Simulation summary

- Zn(C<sub>2</sub>H<sub>5</sub>)_ads + WCl<sub>5</sub>_ads → Zn(C<sub>2</sub>H<sub>5</sub>)Cl_ads + WCl<sub>4</sub>_ads over W(110): harmonic transition-state theory on RPBE//rev-vdW-DF2 (remark: close to its periodic image, so may depend on the cell's size; only an estimate, as no saddle converged; a reactant or product has no intact minimum) log10 of the forward rate coefficient in s⁻¹ per surface site at 200 °C, for unit coverages of the reactants 0.1, log10 of the forward rate coefficient in s⁻¹ per surface site at 300 °C, for unit coverages of the reactants 2.2, log10 of the forward rate coefficient in s⁻¹ per surface site at 400 °C, for unit coverages of the reactants 3.7